Relaxed structures from a DFT study of these cases:
- an O vacancy with added 2 F near the interface of HfO2 on Ge(001)
- an O vacancy near the interface of HfO2 on Ge(001)

They can include metastable forms and reference structures, such as a clean host or a free molecule. Learned potentials proposed many of the starting structures, and made any amorphous part.

A periodic cell (FGe88H4Hf37O86, charge -1), relaxed in HSE06:
216
Lattice="11.3521 0 0 0 11.3521 0 -0.0988 -0.4446 27.7928" pbc="T T T"
Ge 11.089 8.83 0.398
Ge 0.438 2.467 0.515
Ge 5.957 7.951 0.544
Ge 3.372 5.033 0.63
Ge 8.23 5.509 0.571
Ge 2.749 0.076 0.665
Ge 5.167 3.253 0.706
Ge 8.774 11.339 0.652
Ge 9.881 7.048 1.677
Ge 7.133 9.812 1.756
Ge 1.333 9.902 1.949
Ge 4.253 1.413 2.007
Ge 10.112 1.414 2.047
Ge 1.529 4.128 1.951
Ge 4.263 6.901 1.962
Ge 6.97 4.135 2.096
Ge 11.339 5.63 3.163
Ge 5.712 11.236 3.238
Ge 2.808 8.421 3.26
Ge 8.533 8.422 3.263
Ge 8.536 2.758 3.368
Ge 2.823 2.725 3.487
Ge 5.66 5.612 3.511
Ge 0.041 11.276 3.492
Ge 7.121 1.272 4.721
Ge 9.951 4.243 4.718
Ge 1.399 6.986 4.678
Ge 4.258 9.849 4.692
Ge 7.121 7.071 4.79
Ge 9.912 9.815 4.769
Ge 1.433 1.335 4.904
Ge 4.245 4.156 4.857
Ge 0 8.389 6.139
Ge 5.708 2.703 6.165
Ge 11.329 2.801 6.202
Ge 2.796 5.599 6.167
Ge 8.532 5.633 6.179
Ge 5.664 8.463 6.175
Ge 2.881 11.238 6.215
Ge 8.505 11.242 6.176
Ge 4.301 1.32 7.623
Ge 9.901 1.34 7.588
Ge 1.415 4.202 7.619
Ge 7.104 4.164 7.563
Ge 4.217 7.022 7.57
Ge 9.949 7.02 7.622
Ge 1.411 9.803 7.571
Ge 7.091 9.86 7.611
Ge -0.017 -0.114 8.966
Ge 5.696 -0.098 9.048
Ge 2.854 2.763 8.999
Ge 8.51 2.777 9.014
Ge 0 5.598 9.039
Ge 5.64 5.575 8.956
Ge 2.795 8.4 9.021
Ge 8.531 8.465 9.024
Ge 1.405 1.312 10.344
Ge 7.066 7.009 10.338
Ge 7.11 1.35 10.435
Ge 9.966 4.16 10.443
Ge 4.227 9.822 10.397
Ge 4.236 4.201 10.455
Ge 1.363 7.025 10.493
Ge 9.95 9.873 10.497
Ge 8.53 5.663 11.744
Ge 2.797 -0.091 11.761
Ge 0.026 2.669 11.826
Ge 5.67 2.747 11.832
Ge 5.625 8.367 11.772
Ge 8.572 0.014 11.893
Ge 2.737 5.563 11.892
Ge -0.007 8.453 11.985
Ge 7.274 4.089 13.116
Ge 7.043 9.896 13.081
Ge 4.152 1.355 13.183
Ge 1.315 4.128 13.315
Ge 4.187 6.967 13.252
Ge 1.478 9.914 13.341
Ge 10.033 1.335 13.426
Ge 9.882 6.986 13.358
Ge 5.895 5.625 14.305
Ge 5.493 -0.195 14.451
Ge 10.795 5.075 14.546
Ge 8.168 8.332 14.548
Ge 9.087 3.284 14.598
Ge 3.172 8.724 14.647
Ge 2.597 2.526 14.692
O 6.739 7.21 14.696
Ge 0.252 0.063 14.899
O 4.358 9.996 15.232
O 1.449 1.327 15.503
H 6.309 0.475 15.566
O 5.846 5.175 16.006
H 11.236 5.323 15.978
O 3.475 2.835 16.14
O 2.547 8.436 16.22
O 7.973 8.778 16.243
O 8.63 3.016 16.281
O 10.869 10.759 16.314
O 2.972 5.616 16.391
O 8.412 5.922 16.673
Hf 6.519 7.102 16.869
O 0 7.885 16.999
O 4.899 8.054 17.184
O 4.271 0.559 17.371
Hf 1.786 6.89 17.437
O 8.06 0.498 17.486
O 5.719 3.008 17.505
Hf 7.417 4.167 17.463
O 2.051 10.638 17.529
Hf 3.905 4.358 17.59
Hf 4.011 9.814 17.596
Hf 2.362 1.293 17.733
O 0.197 5.624 17.909
Hf 6.172 1.083 17.997
Hf 0.214 9.689 18.036
O 6.077 10.291 18.029
O 2.101 3.316 18.11
Hf 8.124 9.81 18.129
Hf 9.768 6.687 18.165
O 5.765 5.615 18.356
Hf 9.684 1.528 18.503
O 7.509 7.697 18.539
O 0.428 1.196 18.565
O 9.791 8.603 18.719
O 2.696 5.641 18.919
O 1.836 8.332 18.886
O 9.813 10.875 18.855
O 7.941 2.671 18.97
O 10.359 3.468 18.952
O 8.244 5.227 18.972
Hf 0.805 4.253 19.307
O 3.98 9.87 19.617
O 2.811 1.107 19.761
O 4.183 3.752 19.822
O 5.679 0.92 19.887
Hf 6.697 6.415 19.95
O 0.595 10.226 20.036
O 7.67 10.199 20.088
O 10.164 6.184 20.15
Hf 8.931 3.947 20.47
O 9.98 1.365 20.583
O 5.936 8.134 20.601
Hf 0.939 0.853 20.678
Hf 2.387 9.121 20.748
Hf 5.731 10.218 20.73
O 1.177 2.869 20.811
Hf 4.359 2.082 20.885
Hf 3.325 5.422 20.852
Hf 9.477 10.492 20.969
O 1.15 5.46 21.066
O 3.307 7.368 21.247
O 7.716 5.344 21.319
O 5.263 5.764 21.499
O 10.376 3.81 21.841
O 9.515 8.68 21.847
Hf 10.913 6.825 21.873
O 1.98 10.848 22.02
O 8.008 2.991 22.136
O 0.874 8.352 22.145
O 4.107 9.528 22.104
O 10.884 -0.084 22.334
O 5.401 0.317 22.269
O 8.32 0.174 22.359
O 5.314 3.112 22.436
O 2.968 4.198 22.386
Hf 5.053 7.72 22.443
O 3.223 1.695 22.5
Hf 0.924 3.932 22.633
Hf 9.662 1.86 22.735
O 6.679 9.302 22.691
Hf 6.685 4.49 22.84
O 9.37 6.555 23.134
O 6.747 6.728 23.326
Hf 3.632 -0.139 23.35
O 0.368 2.06 23.352
Hf 0.595 9.926 23.452
O 0.18 5.608 23.597
Hf 8.323 8.296 23.566
Hf 6.776 -0.08 23.807
F 2.631 6.34 23.787
Hf 3.838 3.219 23.915
O 9.703 3.447 24.428
O 4.78 7.666 24.448
O 10.304 9.121 24.394
O 2.426 9.84 24.372
O 5.09 4.748 24.524
O 9.225 1.04 24.615
O 1.859 3.747 24.614
O 7.568 4.586 24.748
O 5.01 10.548 24.686
O 6.69 1.751 24.764
Hf 9.638 5.483 24.81
O 3.084 1.457 24.935
O 7.945 9.944 24.869
O 0.265 -0.079 25.116
Hf 1.119 1.793 25.206
Hf 6.226 6.381 25.286
Hf 1.604 5.859 25.418
O 8.203 7.064 25.355
Hf 8.266 2.634 25.574
Hf 9.682 10.689 25.573
Hf 3.712 8.911 25.677
O 11.076 5.863 26.12
O 2.269 7.614 26.087
O 11.255 2.491 26.694
O 5.322 7.831 26.724
O 2.752 4.911 26.816
H 0.346 8.028 26.901
O 8.5 0.524 26.996
H 5.537 2.389 27.095
O 8.62 3.952 27.12
O 3.553 10.061 27.328
O 6.814 6.088 27.628
O 9.871 9.749 27.579
O 1.577 0.851 27.666

A periodic cell (Ge88H4Hf37O86), relaxed in r2SCAN:
215
Lattice="11.3521 0 0 0 11.3521 0 -0.0988 -0.4446 27.7928" pbc="T T T"
Ge 7.872 5.599 0.306
Ge 0.408 2.503 0.485
Ge 3.416 5.262 0.547
Ge 6.337 7.883 0.549
Ge 2.67 0.103 0.61
Ge 5.13 3.362 0.583
Ge 11.12 8.735 0.573
Ge 8.843 11.311 0.764
Ge 9.72 6.98 1.617
Ge 1.539 4.262 1.81
Ge 7.027 9.935 1.759
Ge 4.23 1.493 1.883
Ge 4.405 7.085 1.892
Ge 6.96 4.167 2.018
Ge 1.35 9.942 2.002
Ge 10.158 1.459 2.086
Ge 11.33 5.697 3.101
Ge 5.696 0.053 3.225
Ge 8.491 8.495 3.207
Ge 8.547 2.835 3.341
Ge 2.868 8.469 3.258
Ge 2.803 2.808 3.369
Ge 0.063 -0.031 3.537
Ge 5.674 5.669 3.452
Ge 1.415 7.035 4.645
Ge 7.121 1.376 4.725
Ge 9.99 4.307 4.688
Ge 4.292 9.942 4.672
Ge 4.248 4.211 4.787
Ge 7.137 7.118 4.757
Ge 9.898 9.84 4.751
Ge 1.475 1.423 4.875
Ge 2.82 5.65 6.134
Ge 0.026 8.444 6.119
Ge 5.691 8.525 6.142
Ge 8.507 -0.055 6.153
Ge 2.915 -0.034 6.198
Ge 5.715 2.803 6.153
Ge 0.002 2.86 6.183
Ge 8.565 5.694 6.153
Ge 4.246 7.082 7.538
Ge 4.341 1.385 7.613
Ge 9.927 1.389 7.559
Ge 7.13 4.24 7.555
Ge 1.449 4.255 7.606
Ge 9.984 7.075 7.607
Ge 1.443 9.868 7.551
Ge 7.111 9.905 7.604
Ge 0.003 -0.063 8.948
Ge 5.679 5.663 8.946
Ge 5.72 -0.048 9.046
Ge 2.901 2.821 8.993
Ge 8.54 2.824 8.992
Ge 0.044 5.662 9.028
Ge 2.844 8.464 9.006
Ge 8.561 8.507 9.018
Ge 1.457 1.343 10.316
Ge 7.152 1.386 10.426
Ge 10.002 4.216 10.414
Ge 4.289 4.278 10.439
Ge 7.103 7.063 10.364
Ge 4.272 9.868 10.427
Ge 1.423 7.084 10.483
Ge 9.978 9.914 10.485
Ge 2.805 -0.065 11.786
Ge 0.107 2.741 11.762
Ge 5.719 2.807 11.801
Ge 8.56 5.688 11.758
Ge 5.704 8.438 11.828
Ge 8.589 0.026 11.901
Ge 2.817 5.645 11.902
Ge 0.033 8.497 11.965
Ge 4.197 1.42 13.126
Ge 7.313 4.105 13.155
Ge 7.11 9.933 13.218
Ge 10.125 1.371 13.311
Ge 1.398 4.174 13.283
Ge 4.264 7.039 13.308
Ge 9.938 7.024 13.334
Ge 1.48 9.922 13.389
Ge 5.498 -0.09 14.448
Ge 5.971 5.669 14.356
Ge 9.232 3.281 14.517
Ge 10.888 5.12 14.503
Ge 2.679 2.58 14.666
Ge 8.306 8.355 14.666
Ge 3.215 8.79 14.702
O 6.924 7.167 14.828
Ge 0.267 0.154 14.878
O 4.242 10.215 15.227
O 1.531 1.368 15.471
H 6.219 0.626 15.593
H 11.278 5.367 15.948
O 5.917 5.161 16.078
O 3.511 2.917 16.153
O 8.912 2.841 16.264
O 2.677 8.508 16.341
O 10.753 11.026 16.33
O 2.96 5.749 16.363
O 8.281 8.627 16.441
O 8.504 5.827 16.86
O 5.209 8.391 16.921
Hf 6.566 7.073 16.968
O -0.06 8.138 17.066
O 7.94 0.29 17.216
Hf 7.532 4.025 17.31
O 4.32 0.601 17.443
O 5.778 3.036 17.512
Hf 1.755 7.003 17.457
O 2.058 10.693 17.535
Hf 3.918 4.504 17.551
Hf 4.034 9.921 17.583
Hf 2.318 1.395 17.717
Hf 9.715 1.507 17.892
O 0.165 5.754 17.858
Hf 6.253 1.123 18.052
O 2.079 3.43 18.085
Hf 9.816 6.974 18.087
Hf 0.224 9.971 18.107
O 0.358 1.276 18.173
Hf 8.108 9.838 18.23
O 5.472 5.936 18.403
O 6.08 10.304 18.422
O 7.641 7.614 18.645
O 9.741 -0.285 18.822
O 8.001 2.323 18.776
O 10.248 3.398 18.856
O 2.71 5.788 18.86
O 1.708 8.405 18.97
O 7.691 4.789 19.076
O 9.886 8.801 19.084
Hf 0.67 4.266 19.196
O 3.894 9.843 19.615
O 2.686 1.143 19.76
O 4.145 3.804 19.765
O 9.941 6.136 19.922
O 5.666 0.985 19.956
Hf 6.649 6.349 19.998
O 0.573 10.472 20.14
O 7.757 10.212 20.24
Hf 8.876 3.818 20.408
O 5.937 8.14 20.619
Hf 5.72 10.198 20.629
Hf 4.253 2.113 20.756
O 1.088 2.922 20.753
Hf 3.253 5.458 20.774
Hf 2.34 9.065 20.79
O 10.221 1.298 20.946
O 1.107 5.469 20.869
Hf 9.675 10.279 20.911
Hf 0.988 0.924 21.154
O 7.772 5.315 21.378
O 3.257 7.344 21.384
O 5.229 5.722 21.5
O 10.336 4.31 21.759
Hf 10.692 6.611 21.754
O 0.689 8.201 21.893
O 9.396 8.45 21.93
O 8.011 2.873 22.034
O 4.135 9.521 22.09
O 3.02 1.581 22.298
O 1.935 10.606 22.341
O 5.403 0.267 22.383
O 5.189 2.985 22.425
O 2.858 4.275 22.384
O 8.33 0.018 22.519
Hf 0.804 3.955 22.531
Hf 5.091 7.692 22.485
O 10.803 10.842 22.55
Hf 9.491 1.633 22.812
Hf 6.633 4.391 22.761
O 6.657 9.16 22.889
O 0.377 1.912 23.112
Hf 3.649 -0.159 23.282
O 6.721 6.65 23.338
O 0.673 5.834 23.393
O 9.481 6.36 23.385
Hf 0.473 9.449 23.493
Hf 8.3 8.079 23.701
Hf 6.828 -0.281 23.82
Hf 3.654 3.145 23.828
O 2.371 8.824 24.308
O 9.692 3.33 24.398
O 4.546 7.337 24.428
O 4.843 4.568 24.489
O 1.684 3.685 24.622
O 7.399 4.503 24.586
O 10.282 8.766 24.593
O 9.906 0.891 24.785
O 2.886 1.297 24.758
O 7.298 1.468 24.76
O 4.867 10.392 24.757
O 8.04 9.849 24.968
Hf 0.842 1.483 25.103
Hf 9.306 5.294 25.072
O 0.537 10.828 25.161
Hf 1.432 5.692 25.267
Hf 6.04 6.089 25.307
O 2.082 7.864 25.416
O 8.052 6.88 25.526
Hf 9.827 10.416 25.692
Hf 4.021 8.845 25.753
Hf 8.738 2.276 25.858
O 11.065 5.644 26.046
O 11.008 2.312 26.635
O 5.493 7.806 26.709
O 2.761 5.407 26.771
O 8.717 4.102 26.917
O 8.674 0.457 27.025
H 5.518 2.44 26.997
O 6.248 5.217 27.113
H 0.38 7.938 27.063
O 3.301 9.967 27.206
O 1.513 0.884 27.539
O 9.937 9.679 27.676
